compound, system, theory, remark, result
insertion MoBr4(g) + SiCl2(g) → Mo(SiBrCl2)Br3(g), -, ωB97X-D3(BJ), -, Hirshfeld charge at the Mo center of the product 0.41 e; Hirshfeld charge at the Si center of the product 0.15 e
gas-phase reaction between MoOCl4 and HBr yielding the addition product Mo(OH)BrCl4, -, ωB97X-D3(BJ), -, Hirshfeld charge at the Mo center of the product 0.76 e
gas-phase reaction MoCp2 + SiH(OSiH3)3 → MoH(Si(OSiH3)3)Cp2, second reactant: a molecular model of a hydride; surface modeled: silica, ωB97X-D3(BJ), -, Hirshfeld charge at the Mo center of the product 0.32 e
the gas-phase reaction MoO2(acac)2 + SiH(NH2)3 → MoH(O)(OSi(NH2)3)(acac)2, second reactant: a molecular model of a hydride on nitride; surface modeled: silicon nitride; acac: acetylacetonate, ωB97X-D3(BJ), "a species has a lower, rearranged form", Hirshfeld charge at the Mo center of the product 0.85 e; Hirshfeld charge at the Si center of the product 0.45 e